Compound & Symmetry & Case & Theory & Remark & E$_{form}$ [eV] \\
\hline
V2Ru3 & I4/mmm & neutral V vacancy, 25-atom cell, V-rich & DFT-HSE06 & doubtful: it includes the strain energy of another functional's geometry & 2.77 \\